DFT results

Within DFT (PBEsol), GaB₂N₂P [I4̄m2] is found to have an atomic volume of 9.5 Å³ per atom.